When neutral antisite Zn on the Zr sublattice (next to 3 Sc, 12 Zn and 1 Zr) in ScZr3Zn8 (space group P3m1, no. 156) (36-atom supercell) is calculated with hybrid DFT (HSE06), the DOS within ~0.4 eV of E_F is 0.584 states/eV per atom.
We ran MS0 on In2AlSb3 (space group Cmc2_1, no. 36) and found that its DOS within ~0.4 eV of E_F is 0.344 states/eV per atom.
When the neutral Ga vacancy (site 2 of 6) in Ga6Al2N5P3 (space group Pm, no. 6) (32-site supercell, all Δμ = 0 relative to the elemental phases) is calculated with DFT (PBEsol) (remark: doubtful), the energy of formation is 5.13 eV.
We ran hybrid DFT (HSE06) on the (100) surface of Sr3Ga4 (space group Immm) (10.7 Å film) and found that its electron work function is 3.02 eV.
We ran hybrid DFT (HSE06) on the (11-20) surface of La3ZnN (space group R-3c, no. 167) (3.5 Å thick film) and found that its electron work function is 2.59 eV.
We ran hybrid DFT (HSE06) on the (110) surface of Ta4Mn (space group I4/m) (5.1 Å film) and found that its electron work function is 4.34 eV.
When a (100) slab of TaGeSb (around 7 Å in thickness, indices relative to the ordered structure's axes, outermost Ta exchanged for V) is calculated with DFT (PBEsol), the electron work function is 4.53 eV.
We ran DFT (PBEsol) on Al3Ga3N5P (space group P1, no. 1) and found that its volume per atom is 12.2 Å³/atom.
When the (1 1 0) surface of Ta3Nb4Mn (space group P4/mmm, no. 123) (11.3 Å thick film) is calculated with HISS, the calculated bandgap is 0.00 eV.
When Sc2CoAs (space group Amm2, no. 38) is calculated with DFT (PBEsol), the compression modulus is 112 GPa.
We ran SCAN+rVV10 on Au substituting for Pt in MgLaPtGe2 (space group I-4m2) (1 in 5) (remark: doubtful: it includes the strain energy of another functional's geometry) and found that its energy of substitution is 0.77 eV.
When Sn-site Bi (site 1 of 2) in a sheet of Sn3Se4 (1-in-12 replacement) is calculated with DFT (PBEsol), the electron work function is 5.13 eV.
We ran DFT (r2SCAN) on the (1 1 0) surface of Sc2IrAl (space group P4/mmm, no. 123) (7.0 Å thick film) and found that its surface energy per unit area is 1.55 J m⁻².
We ran DFT (r2SCAN) on ordered Ta1.5Nb0.5Ru (space group Amm2, no. 38) and found that its average distance from Nb to its 14 nearest neighbors is 2.966 angstrom.
When neutral antisite Pt on the Sc sublattice in Sc2Pt3CuSi4 (space group P-4m2, no. 115) (40-atom supercell) is calculated with DFT (PBEsol), the DOS within ~0.4 eV of E_F is 0.406 states/eV per atom.
When the (1 0 0) surface of YPdAs2 (space group P4/nmm, no. 129) (12.0 Å thick film) is calculated with TM, the calculated bandgap is 0.00 eV.